Calculated properties

Compound  Symmetry  Method  Volume [A^3/atom]
tetragonal intermetallic Na2SrCd2  I4/mmm  r2SCAN meta-GGA  31.9